Calculated properties

## second transition state in the aqueous cleavage of the Si-Si bond of Si(SiH3)(PH2)(OH)-SiH3 (a cluster model of silicon with phosphorus) by HF2⁻, 3 further explicit waters, etchant at 1 mol/L, associative path; at this point: Si-Si breaks and 3 H transfers
B3LYP-D4/C-PCM results
length of the Si–Si bond to the leaving group: 3.571 Å
imaginary frequency magnitude: 72 cm⁻¹

## perovskite SrTiO3 with 1 Sr replaced by Ba in a supercell of 4 formula units, (111) film at 0% biaxial strain, space group Pm, pseudocubic axes a ≤ b ≤ c
r2SCAN+rVV10 results
remark: not checked against measurements; for one orientation of the dopants; from finite fields, so perhaps 2-3% low
clamped-ion permittivity ε∞,a: 5.53
optical dielectric constant along the b axis: 5.50
electronic (ion-clamped) permittivity along c: 5.50